Calculated properties

MACE-MPA-0 (machine-learned potential) predicts that Cu5In (space group P2/m) has a highest zone-center phonon frequency of the computed cell of 218.0 cm-1.
DFT-r2SCAN gives Zr6NiGa2 (space group P-62m) (under 4 GPa) a unit cell dimension a of 7.739 Å, a c lattice constant of 3.346 Å, a volumetric mass density of 7.133 g/cm^3, a mean NN distance of 2.751 Å, a shortest center-to-vertex distance in the Zr coordination polyhedron of 2.581 Å and a maximum first-shell bond length around zirconium of 3.346 Å.